{"formula": "ordered Cd₀.₅Zn₀.₅Te", "sg": "Pmc2₁", "xc": "Stillinger-Weber (force field)", "volume [Å³/atom]": 31}
{"formula": "CaZn₃Te₄", "sg": "P-4m2", "xc": "PET-OMAD-S (machine-learned potential)", "remark": "without LO-TO splitting", "highest zone-center phonon frequency [cm-1]": 240}
{"formula": "LaMg₂Si₂", "sg": "I4/mmm", "xc": "PBEsol", "volume [Å³/atom]": 21}
{"formula": "lead(II,IV) oxide", "sg": "Pbam", "xc": "PBEsol", "lowest optical phonon at the zone centre (negative if imaginary) [cm⁻¹]": 30.05}
{"formula": "PbSnSSe", "sg": "R-3m", "case": "(0001) plane strained biaxially by -1%", "xc": "r2SCAN", "energy relative to the unstrained cell [meV/atom]": 1.375, "mean in-plane stress, positive in tension [GPa]": -0.823}
{"formula": "silicon disulfide", "sg": "Pna2₁", "case": "(001) plane strained biaxially by +1.5%", "xc": "PBEsol", "energy relative to the unstrained cell [meV/atom]": 1.873, "mean in-plane stress, positive in tension [GPa]": 0.892}
{"formula": "WSnSe₃Te", "sg": "P3m1", "xc": "HSE06", "remark": "doubtful: it includes the strain energy of another functional's geometry", "formation energy [eV/atom]": -0.1}
{"formula": "Ba2Sr2Ca4Si3Ge", "sg": "I4mm", "xc": "PET-OMAD-S (machine-learned potential)", "bulk modulus [GPa]": 31}
{"formula": "MnCoNi₃", "sg": "Cm", "xc": "MEAM (force field)", "volume [Å³/atom]": 11}
{"formula": "ordered Mg₀.₄Zn₀.₆S₀.₈Se₀.₂", "sg": "I-4m2", "xc": "r2SCAN+D4", "volume [Å³/atom]": 21}
{"formula": "ordered Ge₀.₂₅Sn₀.₇₅", "sg": "Cmme", "xc": "r2SCAN", "calculated band gap [eV]": 0.0}
{"formula": "Ni₃PdGa₈", "sg": "Pm-3m", "xc": "PBEsol+DMFT", "largest lasting moment of a d shell in the paramagnet [μB]": 0.041, "largest instantaneous moment of a d shell [μB]": 0.971, "mass enhancement of the quasiparticles": 1.080}
{"formula": "Tl2CdZnF6", "sg": "Fm-3m", "xc": "HSE06", "formation energy [eV/atom]": -2.2}
{"formula": "Si2GeSn", "sg": "P3m1", "case": "at 1 GPa", "xc": "PBEsol", "volume [Å³/atom]": 24}
{"formula": "Ru₅TiSi₄", "sg": "P4/mmm", "xc": "PBEsol", "remark": "without LO-TO splitting", "highest zone-center phonon frequency [cm-1]": 464}
{"formula": "InGa2Al2P5", "sg": "Imm2", "xc": "AM05", "volume [Å³/atom]": 21}